orthorhombic Ag2SiSeTe2 [No. 36], (010) surface, 3.7 Å thin film
functional: HSE06
surface energy per unit area: 0.15 J/m^2

rhombohedral ordered InTe0.4Se0.4S0.2 [No. 160], (11-20) surface, 4.2 Å thin film
functional: HSE06
DOS near EF (about ±0.2 eV): 0.126 states/eV per atom

tetragonal Mn2Fe3Pt2Ni3 [No. 99], (110) surface, 5.5 Å thin film
functional: r²SCAN
remark: not the ground state
mean nearest-neighbour (NN) spacing: 2.498 Å
height difference between the highest and lowest nuclei in the film: 4.360 Å
minimum atomic pair distance r_min: 2.314 Å

trigonal GaPbIO6 [No. 149]
functional: PBEsol
elastic modulus C13: 60.20 GPa
elastic modulus C33: 115.9 GPa
elastic modulus C44: 41.63 GPa
Hill-averaged Poisson ratio: 0.309
longitudinal sound velocity vl (polycrystalline): 4.938 km/s
polycrystalline transverse sound velocity: 2.595 km/s

orthorhombic KTlCdSnTe4 [No. 23], (010) surface, 8.4 Å thin film
functional: HSE06
surface energy per unit area: 0.12 J/m^2

orthorhombic Sr3SSe2 [No. 71], (010) surface, 6.1 Å thin film
functional: PBEsol
electron affinity (EA): 2.17 eV

Sc6GeAs2Te3 [P-1], neutral Te-on-Sc antisite (next to 1 As, 2 Ge and 3 Te), 36-atom cell
functional: r2SCAN+SOC
DOS near EF (about ±0.4 eV): 0.371 states/eV per atom

rhombohedral LiBa5Nb4O15 [No. 166], neutral niobium self-interstitial, 25-site supercell
functional: HSE06
DOS near EF (about ±0.4 eV): 0.238 states/eV per atom

tetragonal Ti5WRu4 [No. 123], (101) surface, 9.0 Å thin film
functional: HSE06
DOS near EF (about ±0.2 eV): 0.362 states/eV per atom

LiSrP [P4/nmm], neutral Li vacancy, 24-atom cell, from the pure elements
functional: PBEsol
remark: doubtful: it includes the strain energy of another functional's geometry
energy of formation: 1.82 eV

tetragonal Sc4Ir3Ni [No. 139], substitutional cobalt on the iridium site (site 1 of 2), 1 out of 12
functional: r²SCAN
DOS near EF (about ±0.4 eV): 0.423 states/eV per atom

tetragonal Mg3Au12In [No. 123], neutral gold vacancy defect (site 5 of 5), 32-site supercell
functional: r2SCAN-L
DOS near EF (about ±0.4 eV): 0.310 states/eV per atom

SnGe6 [R-3m]
functional: EV93
DOS near EF (about ±0.4 eV): 0.038 states/eV per atom

orthorhombic IrPdGe2 [No. 31], (010) surface, 11.1 Å thin film
functional: optB88-vdW
work function φ: 4.56 eV

monoclinic RhNbO4 [No. 13], (010) surface, 5.7 Å thin film
functional: PBEsol
surface energy per unit area: 1.52 J/m^2

Fe2Co2Ni [I4mm], (100) surface, 6.1 Å film
functional: r²SCAN
surface energy per unit area: 2.49 J/m^2

PuB2C [R-3m], neutral C-on-B antisite, 24-atom cell
functional: r²SCAN
DOS near EF (about ±0.4 eV): 0.601 states/eV per atom
spin polarization P close to the Fermi level: 65.93 %
total spin moment ms of the cell: 28.15 μB
highest spin moment of any atom: 4.346 μB

hexagonal Sc4InBiN2 [No. 187], (11-20) surface, 4.9 Å thin film
functional: HSE06
DOS near EF (about ±0.2 eV): 0.638 states/eV per atom

rhombohedral BaSrSbI [No. 160], substitutional tin on the antimony site, 1 out of 7
functional: AM05
total spin moment ms of the cell: 1 μB
highest spin moment of any atom: 0.371 μB

tetragonal Ba2ScPd4Sb3 [No. 115]
functional: PET-OMAD-S (machine-learned potential)
arithmetic mean of the Voigt and Reuss shear moduli: 24.06 GPa
aggregate Young's modulus Y (VRH): 65.30 GPa
elastic modulus C11: 116.6 GPa
elastic modulus C12: 42.11 GPa
elastic modulus C13: 65.58 GPa
elastic modulus C33: 107.7 GPa

TiPt2S2Se4 [P-3m1], neutral Se vacancy (site 2 of 2), 36-atom cell
functional: rVV10
DOS near EF (about ±0.4 eV): 0.467 states/eV per atom

monoclinic AgCdInSe3 [No. 8], (010) surface, 4.3 Å thin film
functional: PBEsol
electron affinity (EA): 4.03 eV

chalcopyrite cadmium germanium arsenide, substitutional indium on the germanium site, 1 out of 8
functional: LDA
remark: doubtful: it includes the strain energy of another functional's geometry
substitution energy E_sub: 0.32 eV

tetragonal Pt4Pd3Al [No. 139], neutral palladium vacancy defect (next to 4 Al and 8 Pt), 32-site supercell
functional: PBEsol
DOS near EF (about ±0.4 eV): 1.000 states/eV per atom